Simulation summary

With r2SCAN+rVV10, we obtain for a C atom (in C10H16, which has no bond to the surface; bonded to H and 3 C) of reacted Sr(C5Me5)2 (split into C10H15Sr (on O) and C10H16 (with H from the slab, with no bond to the surface)) on α-cristobalite SiO2(101) with 4.9 single silanols per nm² (coverage 0.61 per nm²) (remark: other products may be lower) a length of the C–H bond of 1.10 angstrom, a shortest C–C bond length of 1.51 angstrom, a largest bonded C–C distance of 1.53 angstrom and a height above the topmost non-hydrogen atom of the adsorbate-free surface of 2.8 angstrom.

Calculations on gaseous [ZnCl2]2 (name: zinc dichloride dimer) with binary-encounter-Bethe (BEB) theory on Hartree-Fock orbitals with an ωB97M-V threshold (remark: this method missed its lab check) yield a maximum of the total ionization cross section σ_ion(E) for electron collisions of 16.4 Å².

Calculations on one impact of a neutral 5 eV F atom on pristine Cu(111) (incident along the normal, on a line that passes 0.71 Å from Cu at the top and 1.90 Å from Cu at the top, slab at 0 K, depths below the host's highest atom, negative above it) with r2SCAN molecular dynamics (remark: one trajectory, not a mean) yield a depth z of the projectile 1.1 fs into the simulation of -2.76 angstrom, a depth z of the projectile 8.3 fs into the simulation of -2.13 angstrom, a depth z of the projectile 15.1 fs into the simulation of -1.50 angstrom, a depth z of the projectile 21 fs into the simulation of -1.08 angstrom, a depth z of the projectile 25.5 fs into the simulation of -1.02 angstrom and a depth z of the projectile 35 fs into the simulation of -1.17 angstrom.

With r2SCAN with semicore states, we obtain for an O atom (bonded to 1 In and 2 Ga at 1.84 to 2.16 Å) in amorphous mixed oxide of indium, gallium and zinc in the atomic proportions 2:3:1 (defect-free, quenched sample 6) (remark: such values missed their lab check; a learned potential made the glass) a ¹⁷O quadrupolar coupling constant C_Q of 5.17 MHz.